First-principles data

When Hf5Zr3N8 (space group Cm) (-3% uniaxial strain along [010]) is calculated with DFT-PBEsol, the lattice parameter a is 10.71 angstrom, the unit-cell parameter b is 3.097 angstrom, the unit-cell parameter c is 11.14 angstrom, the density is 11.68 g/cm^3, the average nearest-neighbour interatomic distance is 2.228 angstrom and the shortest bond length from Zr to its first coordination sphere is 2.253 angstrom.
We ran DFT-PBE on V₃Nb₂HfN₆ (space group P3m1) (uniaxial strain ε = +1% along [112̄0]) and found that its lattice parameter a is 2.921 angstrom, its unit-cell parameter c is 16.01 angstrom, its density is 8.386 g/cm^3, its average nearest-neighbour interatomic distance is 2.132 angstrom, its shortest bond length from Hf to its first coordination sphere is 2.216 angstrom and its longest Hf bond length in the first coordination shell is 2.239 angstrom.